## alpha-quartz SiO2 (P3221), at p = 20 GPa
DFT (PBE) results
relative volume change: -26.12 %

## Pb2ScBiO6 (P4/mmm), at 6 GPa
DFT (PBE) results
relative volume change: -4.387 %

## SnSi7C4Ge4 (P3m1), at p = 10 GPa
DFT (PBEsol) results
remark: doubtful: the cells may differ in a second way, such as a distortion that only some of them made, so their differences needn't come from the stated change
relative volume change: -9.136 %

## HfPbO2S (P4/mmm), at p = 10 GPa
DFT (PBE) results
relative volume change: -7.306 %

## ScCsTl2F6 (I4/m), at p = 4 GPa
DFT (r2SCAN) results
relative volume change: -8.427 %

## Ti2CaSrO6 (I-42m), at p = 6 GPa
DFT (PBEsol) results
relative volume change: -3.041 %

## AlGa2In2P5 (R3m), at p = 1.5 GPa
DFT (PBE) results
relative volume change: -2.057 %

## tetragonal WMgSr2O6, at p = 10 GPa
DFT (PBE) results
relative volume change: -6.381 %